formula	symmetry	system	method	remark	result
niobium carbide NbC	Fm-3m, no. 225	Ge diffusing by the vacancy mechanism, Nb-site substitutional–vacancy pair, vacancy also on the Nb site	PBEsol on r2SCAN geometries	not checked against measurements; the ideal crystal is unstable in this method	impurity–vacancy binding energy (positive if attractive) -0.06 eV
amorphous indium gallium zinc oxide with an atomic ratio of In:Ga:Zn = 3:1:1	-	metal with a share of the trapped electrons at an O vacancy holding one H (charge -1; with two electrons trapped on metals)	HSE06 ΔSCF on r2SCAN geometries	not checked against measurements; a learned potential made the glass; without the cell's charged background, about 0.2 eV higher per unit of positive charge; most sites may ionize in a larger cell; some sites include a lasting rearrangement of the glass; most sites are probably less stable than at charge +1	average In 3d binding energy shift for 33 sites occupied by In, with respect to the In average in the defect-free film -0.48 eV; min. ΔBE(In 3d) (33 In sites, vs. mean In BE of the defect-free film) -1.07 eV; In 3d core-level binding energy shift relative to the In average in the defect-free film (maximum over 33 sites where the atom is In) -0.10 eV; mean In 3d core-level binding-energy shift over the 7 sites bonded to 3 O (relative to the In mean in the defect-free film) -0.69 eV; mean In 3d core-level binding-energy shift over the 21 sites bonded to 4 O (relative to the In mean in the defect-free film) -0.45 eV; mean In 3d core-level binding-energy shift over the 3 sites bonded to 5 O (relative to the In mean in the defect-free film) -0.38 eV
C migration along the Ti-terminated Cu(111)/TiN(111) coincidence interface	-	periodic interface cell with 4:3 surface cells, 30° between the lattices, TiN strain -2.4% × -2.4%	RPBE	the same calculation in r2SCAN missed its lab check; an idealized interface	substitutional C energy relative to the most stable C site there 1.04 eV; relative energy of interstitial C, referenced to the most stable C state there 0.00 eV
(CH3)2NNH2* → N(CH3)2* + NH2* on the Rh(111) surface with 1.9 (EtCp) nm⁻² preadsorbed	-	slab cell with a surface area of 1.57 nm²	harmonic transition-state theory on RPBE//rev-vdW-DF2	may be too fast, as any rise to the separated fragments isn't counted	log10 of the forward rate coefficient in s⁻¹ at 200 °C 10.7; log10 of the forward rate coefficient in s⁻¹ at 300 °C 11.1; log10 of the forward rate coefficient in s⁻¹ at 400 °C 11.5